DFT results

Calculations on ScInN<sub>2</sub> (P4/mmm, No. 123) with rSCAN (remark: doubtful) yield a harmonic mean of the directional hole effective masses of 0.526 mₑ.

Calculations on FeNi<sub>3</sub>B<sub>4</sub> (Pm, No. 6) (applied [010]–[001] shear of +1.8%) with PBE yield a net magnetic moment μ of 0.1 μ_B/atom.

Calculations on a two-dimensional crystal of InGa<sub>5</sub>Te<sub>6</sub> (+2.4% in-plane biaxial strain) with PBEsol yield a harmonic mean of the directional hole effective masses of 0.367 mₑ, an E<sub>strained</sub> − E<sub>unstrained</sub> of 7.198 meV per atom and a mean in-plane 2D stress (positive = tensile) of 1.188 N/m.

As measured, unstrained Ni3Fe (phase not stated) has an ordered moment of 2.97 μB (for Fe, ordered alloy, order about 0.9 assumed, neutron diffraction). Calculations on Ni3Fe (Pmmn) (+4.5% shear strain between [100] and [001]) with PW91 yield a density of states N(E) averaged over approximately E<sub>F</sub> ± 0.2 eV of 0.848 states/eV per atom, a spin polarization around the Fermi energy of -62.27 % and a largest on-site spin moment of 2.735 μ_B.